DFT results

Calculations on an unsupported (111) nanosheet comprising 5 cationic layers of orthorhombic Pca21-Hf0.5Zr0.5O2 (polarization along c, alternating Hf and Zr planes, 4 O per 45 Å² cell on each surface replaced by 2 F each) with r2SCAN on r2SCAN+rVV10 geometries (remark: not checked against measurements) yield a vacuum level of the positively polarized surface relative to the negatively polarized surface of -0.50 eV.